First-principles data

Formula & Symmetry & Functional & Cell volume per atom [Å^3/atom] \\
\hline
B2Co3V & P6/mmm & r²SCAN & 9.5 \\
BaF6HgTl2 & R3 & GGA-PBEsol & 21.0 \\
Li2N2Zn & P4_2/nmc & r²SCAN & 10.4 \\
Cs4AsI & P21/m & r2SCAN+rVV10 & 47.0 \\